DFT results

According to r2SCAN with half a core hole, an O atom (neighbours Ga at 1.85 Å (which has 4 O), Zn at 1.94 Å (4 O), In at 2.17 Å (5 O), In at 2.31 Å (5 O)) in InGaZnO4 (amorphous, low density, 4.75 g/cm³) (defect-free, quenched sample 4, 1 eV broadening, energy scale calibrated to ZnO's measured peak) (remark: not checked against measurements; a learned potential made the glass) has an O K-edge XAS peak cross-section (1st of 2 peaks) of 0.94 Mb and an O K-edge XAS peak cross-section (peak 2 of 2) of 1.48 Mb.
At the LAK with a full core hole on r2SCAN geometries level, an O atom (of a hydroxyl; neighbours Zn at 1.98 Å (which has 4 O), In at 2.06 Å (5 O); H at 0.985 Å; 0.99 Å from the defect) at interstitial H (charge +1; as a hydroxyl; nearest metals Zn at 2.3 Å, Ga at 2.5 Å, Zn at 2.5 Å, In at 2.6 Å and Zn at 2.9 Å) in amorphous In-Ga-Zn oxide (In:Ga:Zn = 1:1:4) (1 eV broadening, energy scale calibrated to ZnO's measured peak) (remark: not checked against measurements; a learned potential made the glass; includes a lasting rearrangement of the glass) shows an O K-edge XAS peak cross-section (1st of 2 peaks) of 0.92 Mb and an O K-edge XAS peak cross-section (peak 2 of 2) of 1.15 Mb.
According to r2SCAN with half a core hole, an O atom (neighbours Ga at 1.79 Å (which has 4 O), In at 2.09 Å (5 O), In at 2.10 Å (6 O)) in amorphous In-Ga-Zn oxide (In:Ga:Zn = 4:1:1) (defect-free, quenched sample 2, 1 eV broadening, energy scale calibrated to ZnO's measured peak) (remark: not checked against measurements; a learned potential made the glass) has an O K-edge XAS peak cross-section (1st of 3 peaks) of 1.07 Mb, an O K-edge XAS peak cross-section (peak 2 of 3) of 0.76 Mb and an oxygen K-edge X-ray absorption cross section at peak 3 of 3 of 0.55 Mb.
According to LAK with a full core hole on r2SCAN geometries, the mean spectrum of 32 random O atoms in a-InZnO (In:Zn = 1:1) (defect-free, 1 eV broadening, energy scale calibrated to ZnO's measured peak) (remark: not checked against measurements; a learned potential made the glass) has an O K-edge XAS peak cross-section (1st of 2 peaks) of 0.87 Mb and an O K-edge XAS peak cross-section (peak 2 of 2) of 0.74 Mb.